| compound | space group | system | method | remark | result |
|---|---|---|---|---|---|
| Bi3SnLa8Te4 | R-3m | neutral vacant La site (VLa) (next to 3 Bi and 3 Te), 32-atom cell | hybrid DFT (HSE06) | - | average DOS within approximately ±0.4 eV of the Fermi level 0.242 states/eV per atom |
| Ti3PdPt2Ge2Si | Amm2 | - | DFT (r2SCAN) | doubtful: the average over energy may be far from the value at the Fermi level itself, and can even change the other way | average DOS within approximately ±0.4 eV of the Fermi level 0.596 states/eV per atom |
| Mo2W2Ta | R-3m | vanadium atom occupying a W lattice site, 1 in 14 | r²SCAN+D3(BJ)-ATM | - | average DOS within approximately ±0.4 eV of the Fermi level 0.427 states/eV per atom |
| Ni14MoGe | P4/mmm | - | DFT (r2SCAN) | - | average DOS within approximately ±0.4 eV of the Fermi level 1.011 states/eV per atom; spin polarization near EF -54.20 %; max. atomic spin moment ms 0.899 μB |
| CsCl-type AlIr | - | Sc atom occupying an Ir lattice site (ScIr), 3.12% Sc | DFT-PBEsol | - | average DOS within approximately ±0.4 eV of the Fermi level 0.377 states/eV per atom |
| Al8Cu4Yb | Immm | neutral Yb-on-Al antisite defect (YbAl) (14-fold site), 26-atom cell | DFT-PBEsol | doubtful: it relaxed to a cell whose proportions differ from the given one's by over 8% | average DOS within approximately ±0.4 eV of the Fermi level 0.894 states/eV per atom |
| alpha-Ta5Si3 | - | Sn atom occupying a Ta lattice site (SnTa) (11-fold site), 10% Sn | DFT (LDA) | - | average DOS within approximately ±0.4 eV of the Fermi level 0.402 states/eV per atom |
| CoMn2Cr | Fm-3m | Zn atom occupying a Co lattice site (ZnCo), 1 in 8 | DFT (r2SCAN) | doubtful | average DOS within approximately ±0.4 eV of the Fermi level 0.345 states/eV per atom; spin polarization near EF 70.08 %; cell spin magnetic moment 39 μB; max. atomic spin moment ms 3.470 μB |
| SnAg3 | I4/mmm | Zn atom occupying an Ag lattice site (ZnAg) (site 1 of 2), 1 in 24 | hybrid DFT (HSE06) | - | average DOS within approximately ±0.4 eV of the Fermi level 0.256 states/eV per atom |
| SnInPd3Ni3 | Pm | - | OFR2 | - | average DOS within approximately ±0.4 eV of the Fermi level 0.969 states/eV per atom |
| Zr2N2Te | P63/mmc | - | OFR2 | - | average DOS within approximately ±0.4 eV of the Fermi level 0.102 states/eV per atom |
| Hf2Zr2N3 | P-1 | - | HISS | - | average DOS within approximately ±0.4 eV of the Fermi level 0.308 states/eV per atom |
| ZnPt2Sc | I4/mmm | - | vdW-DF3-opt1 | - | average DOS within approximately ±0.4 eV of the Fermi level 0.325 states/eV per atom |
| NiRhSi2 | P4mm | Co atom occupying a Ni lattice site (CoNi), 1 in 8 | DFT (r2SCAN) | - | average DOS within approximately ±0.4 eV of the Fermi level 0.419 states/eV per atom |
| Pd6AgBi | P4/mmm | neutral Bi interstitial, 32-atom cell | DFT (r2SCAN) | - | average DOS within approximately ±0.4 eV of the Fermi level 0.507 states/eV per atom |
| Pt3Ni3Ge2Si4 | Pmm2 | - | DFT (r2SCAN) | - | average DOS within approximately ±0.4 eV of the Fermi level 0.276 states/eV per atom |